Computed values

Crystal, Symmetry, Case, Method, Average electron effective mass [m_e]
Hf3ZrS2Se6, Pm, "sheet, 2 layers", rVV10, 0.39